Calculated properties

crystal & case & method & remark & A$_{iso}$(⁷⁵As) [MHz] & b(⁷⁵As) (anisotropic hf term, A∥ = a + 2b) [MHz] \\
\hline
ZB GaAs & As-on-Ga antisite paired with a H interstitial, charge 0, spin 1/2, about C3v symmetry, nucleus: As with 1 H at 1.56 Å and 3 As at 2.52 Å, part of the defect, 2.52 Å from the atom with the most spin & DD-PBE0 on HSE06 geometries & this charge is never the stable one; the isotropic part lacks core polarization & 2411 & 22.2 \\